Computed values

| Formula | Symmetry | System | Theory | Remark | Result |
|---|---|---|---|---|---|
| hexagonal Pt$_{3}$Pd | P6$_{3}$/mmc | (0001) surface plane, 4.6 Å thick film | r2SCAN | - | surface energy per unit area 1.46 J/m^2 |
| hexagonal La$_{3}$RuIn | P6$_{3}$/mmc | (10$\bar{1}$0) surface plane, 13.0 Å thick film | r2SCAN | - | workfunction 2.92 eV |
| tetragonal Zr$_{2}$Sn | P4/nmm | - | MACE-MPA-0 (machine-learned potential) | without LO-TO splitting | ω$_{max}$(Γ) 191 cm^-1 |
| tetragonal Fe$_{3}$PtNi$_{2}$ | P4/mmm | (110) surface plane, 7.3 Å thick film | HSEsol | - | total magnetic moment per atom 1.98 μ_B/atom |
| L10 NbIr | - | (101) surface plane, 11.4 Å thick film | SevenNet-l3i5 (machine-learned potential) | doubtful: the cells may differ in a second way, such as a distortion that only some of them made, so their differences needn't come from the stated change | surface energy per unit area 1.54 J/m^2 |
| Nb5Se4 | I4/m | Pt substituting for Nb (12-fold site), 10% Pt | PBEsol | - | mean density of states in a window of roughly ±0.4 eV centred on E$_{F}$ 0.525 states/eV per atom |
| monoclinic Pd$_{6}$Au$_{2}$Ag | C2/m | neutral Au vacancy defect, 36-atom simulation cell, with respect to the elemental phases | PBEsol | - | defect formation energy 1.76 eV |
| orthorhombic BaHfS$_{3}$ | Cmmm | Se-on-S substitution (6-fold site), site fraction 1/18 | WC | doubtful: it includes the strain energy of another functional's geometry | substitution energy E$_{sub}$ 0.56 eV |